Simulation summary

r2SCAN+rVV10 gives a neutral nickel antisite on the silicon site (site 7 of 8) in Ti6PtNiSi8 (space group Pm) (32 atoms per supercell) a density of states within about 0.4 eV of the Fermi level of 0.563 states/eV per atom. r2SCAN+SOC predicts that PtAu2Zn (space group I-4m2) has a density of states within about 0.4 eV of the Fermi level of 0.267 states/eV per atom. DFT-PBEsol gives Ta substituting for W in RbWCl6 (space group R-3m) (1 in 4) (remark: doubtful: the cells may be in different spin or electronic states, so their differences needn't come from the stated change) a density of states within about 0.4 eV of the Fermi level of 0.699 states/eV per atom. EV93 gives gallium at the iron position in B2 iron monosilicide (1 in every 16 substituted) a density of states within about 0.4 eV of the Fermi level of 0.665 states/eV per atom. DFT-r2SCAN gives arsenic at the phosphorus position (8-fold site) in Sc3P2 (space group Pnma) (6.25% As doping) a density of states within about 0.4 eV of the Fermi level of 0.679 states/eV per atom. mBEEF gives the neutral niobium self-interstitial in Ti2TaNbC3 (space group R3m) (28 atoms per supercell) (remark: doubtful: the cell, or its vacuum, may be too small for this result) a density of states within about 0.4 eV of the Fermi level of 0.383 states/eV per atom. DFT (LDA) gives a neutral N interstitial in MgPd2Zn (space group I4/mmm) (32-atom cell) a density of states within about 0.4 eV of the Fermi level of 0.255 states/eV per atom. r2SCAN+rVV10+SOC predicts that a neutral sulfur vacancy (site 2 of 4) in Ta2WVS8 (space group Imm2) (24 atoms per supercell) has a density of states within about 0.4 eV of the Fermi level of 0.486 states/eV per atom. DFT-HSE06 predicts that scandium at the zirconium position (13-fold site) in Zr6CoSn2 (space group P-62m) (1 in every 18 substituted) has a density of states within about 0.4 eV of the Fermi level of 0.746 states/eV per atom. rev-vdW-DF2 predicts that silicon at the gallium position in Mg2PtGaO6 (space group R3) (1 in every 4 substituted) has a density of states within about 0.4 eV of the Fermi level of 0.385 states/eV per atom. DFT (LDA) gives Ta2MoSi2 (space group P4/mbm) a density of states within about 0.4 eV of the Fermi level of 0.596 states/eV per atom. DFT-r2SCAN predicts that antimony at the tin position in Mo6SnSe8 Chevrel phase (1 in every 4 substituted) has a density of states within about 0.4 eV of the Fermi level of 0.421 states/eV per atom.